| crystal | space group | system | functional | result |
|---|---|---|---|---|
| WNi<sub>7</sub> | P-6m2, #187 | - | WC | density of states within about 0.2 eV of the Fermi level 1.003 states/eV per atom |
| Eu<sub>6</sub>Pt<sub>2</sub>Au | P-31m, #162 | - | PBEsol | net moment 4.66 μB per atom |
| Be<sub>2</sub>Si | Fm-3m, #225 | - | r2SCAN | density 2.075 g/cm³; mean distance to the nearest neighbour 2.288 Å; lattice constant a 5.285 Å; mean distance from the Be site to its 4 nearest neighbours 2.288 Å |
| GaBN2 | P-4m2 | - | M05-2X | calculated smallest direct gap 7.828 eV |
| Ge2Si7C | R3m | - | PET-OMat-S (machine-learned potential) | volume 19.1 Å³ per atom |
| Ba2AlNbO6 | Fm-3m | - | vdW-DF2 | energy of formation -3.33 eV per atom |
| Co3PdPt2 | Amm2 | on the lattice of Co3PdNi2 | PBEsol | mean distance to the nearest neighbour 2.460 Å; mean distance from the Pt site to its 12 nearest neighbours 2.516 Å |
| TaPd6Bi | P4/mmm | - | rev-vdW-DF2 | energy of formation -0.29 eV per atom |
| La<sub>2</sub>ScAlO<sub>6</sub> | P-6m2, #187 | - | HSE06 | calculated band gap 2.96 eV |
| AgHg<sub>2</sub>GaTe<sub>4</sub> | I-42m, #121 | biaxially strained by -0.75% in the (001) plane | revPBE0 | calculated smallest direct gap 1.179 eV |
| Ge<sub>3</sub>Si<sub>3</sub>N<sub>8</sub> | R3, #146 | under uniaxial strain of +3% in the [0001] direction, other dimensions fixed | PBEsol | calculated band gap 2.50 eV |
| Ba<sub>2</sub>CaRuSe<sub>6</sub> | I4/m, #87 | biaxially strained by +2.4% in the (001) plane | r2SCAN | volume 28.6 Å³ per atom |
| Li<sub>2</sub>AgIn | F-43m, #216 | - | PET-OMat-S (machine-learned potential) | energy of formation -0.31 eV per atom |
| WHfS<sub>2</sub>Te<sub>2</sub> | P-3m1, #164 | biaxially strained by -1% in the (0001) plane | rev-vdW-DF2 | calculated band gap 0.00 eV |
| Ta<sub>4</sub>Cr<sub>3</sub> | I4/mmm, #139 | - | r2SCAN | volume 15.1 Å³ per atom |
| Nb2NiAl3 | P63/mmc | +1.2% biaxial strain in the (10-10) plane | HSE06 | calculated band gap 0.00 eV |
| MnPdNiGa | I-4m2, #119 | - | PBEsol | lattice constant a 3.815 Å; lattice constant c 7.085 Å; density 9.333 g/cm³; mean distance to the nearest neighbour 2.603 Å; shortest distance from Ga to its first shell of neighbours 2.603 Å; longest distance from Ga to its first shell of neighbours 2.698 Å |
| Lu<sub>3</sub>PdNi<sub>2</sub> | P4/mmm, #123 | biaxially strained by +1% in the (100) plane | MS0 | density of states within about 0.2 eV of the Fermi level 0.609 states/eV per atom |
| FeSn<sub>2</sub>C<sub>6</sub>P<sub>6</sub> | P-31m, #162 | - | r2SCAN+rVV10 | bulk modulus 28 GPa |
| CsKSe | P4/nmm, #129 | - | HSE06 | onset of strong absorption (10 per μm) 3.910 eV; reflectance at 589 nm 10.69 %; refractive index at 589 nm 1.971; extinction coefficient at 589 nm 0.000; refractive index at 193 nm 1.362; extinction coefficient at 193 nm 1.162 |
| Ti<sub>2</sub>WP<sub>2</sub> | P4/mbm, #127 | - | r2SCAN | lowest optical phonon at the zone centre (negative if imaginary) 125.2 cm⁻¹ |
| Sr<sub>3</sub>Ag<sub>2</sub>Zn<sub>2</sub>P<sub>4</sub> | P-3m1, #164 | - | optPBE-vdW | density of states within about 0.4 eV of the Fermi level 0.076 states/eV per atom |
| Ni2AuZn | P4/mmm | - | r2SCAN | bulk modulus 178 GPa |
| K<sub>2</sub>Li<sub>3</sub>Br<sub>5</sub> | C2/m, #12 | - | r2SCAN | mean electron mass 0.38 electron masses |